Task: estimate the PET-MAD-S 1.6 (machine-learned potential) result for La3AlS6 in R3.
Answer: bulk modulus 64 GPa

Q: What does hybrid DFT (HSE06) give for Al$_{2}$Ga$_{2}$RuSc$_{3}$Zn in #38?
A: The bulk modulus is 100 GPa.